r2SCAN+U gives Cu₂MnTiO₆ (space group P2/m, no. 10) a volume of 10.2 Å³/atom.

r²SCAN gives Sc₄Si (space group Pbcm, no. 57) a formation energy of -0.33 eV/atom.

r²SCAN gives Y₅C₃P (space group Pbam, no. 55) a volume of 19.4 Å³/atom.

HSE06 gives Si₂Te₃ (space group R3̄, no. 148) a calculated least direct gap of 1.83 eV and a calculated band gap with spin-orbit coupling of 1.84 eV. When Si2Te3 (P-31c) is measured, the band gap is 2.2 eV. When Si2Te3 (hexagonal, P-31c) is measured, the band gap is 1.89 eV.

r²SCAN gives Ga₂SiN₃ (space group C2/m, no. 12) a volume of 11.7 Å³/atom.

G₀W₀@r2SCAN gives In(NO3)3 (space group R-3c) (start: r²SCAN) a least direct gap by G0W0 from r2SCAN of 7.19 eV and an excess of the least direct gap over the band gap by G0W0 from r2SCAN of 0.00 eV.

r²SCAN gives ScTi2Mn (space group P4/nmm) a volume of 17.2 Å³/atom.

r2SCAN+rVV10 predicts that MgNb₂RuSe₆ (space group Pm, no. 6) has a formation energy of -0.94 eV/atom.

r²SCAN predicts that NiNb₂N₄ (space group P1̄, no. 2) has a volume of 11.8 Å³/atom.

PBEsol predicts that YNiSi (space group P6̄m2, no. 187) has a bulk modulus of 108 GPa.

r2SCAN+rVV10 predicts that the (100) surface of HfTiMnNiSi2 (space group P21/m) has a work function of 3.26 eV.

r2SCAN+rVV10 gives the (311) surface plane of LiIn₄GeBi₃ (space group P4̄3m, no. 215) a surface energy of 0.63 J/m2.

r²SCAN predicts that Y₂Si₅ (space group P6̄2m, no. 189) has a magnetic moment of 0.00 μB/atom.

r²SCAN predicts that SiAs₂Se₅ (space group P2₁/c, no. 14) has a formation energy of -0.28 eV/atom.

r²SCAN predicts that LuSc₂V₃Ge₃ (space group Immm, no. 71) has a density of 6.43 g/cm³, an energy above competing phases of 3 meV/atom, a cohesive energy of 4.92 eV/atom and a states at Fermi level of 0.41 per eV per atom.

r²SCAN predicts that ScGaO₂ (space group R3m, no. 160) has a magnetic moment of 0.00 μB/atom.

G₀W₀@HSE06 with spin-orbit coupling gives zinc-blende GaBi an inversion energy by G0W0 (negative if inverted) of -1.85 eV, a margin of the class by G0W0 of 1.85 eV and a lasting inversion energy by G0W0 of -1.85 eV.

r²SCAN predicts that K3In2 (space group P4132) has a calculated band gap of 0.00 eV.

r²SCAN predicts that AgF (space group P63/mmc) has a formation energy of -1.06 eV/atom. Experimentally, AgF (fluorargyrite) has a formation enthalpy of -48.9 kcal/mol (298 K).

r2SCAN+U predicts that MgNiMnO₄ (space group Cmmm, no. 65) has a density of 4.67 g/cm³.

PBEsol+DMFT at 600 K with a fixed double counting, paramagnetic gives FePd2Be3 (space group P4/mmm) (double counting: fixed, bands: pbesol, kelvin: 600) a paramagnet's gap by DMFT of 0.0 eV, a mass enhancement by DMFT of 1.88, an electronic heat capacity coefficient γ by DMFT, per formula unit of 22.5 mJ/(mol K²), a paramagnet's largest lasting local moment along one axis by DMFT of 0.81 μB and a largest instantaneous local moment along one axis by DMFT of 1.74 μB.

r2SCAN+rVV10 predicts that Tl3In2O5(OH)5 (space group Pnma) has a calculated band gap of 1.15 eV.

r2SCAN+rVV10 predicts that Ba2Sr4PbSnO2 (space group Cmmm) has a bulk modulus of 46 GPa.

r²SCAN predicts that LaHfNbO5 (space group Pbca) has a formation energy of -3.42 eV/atom.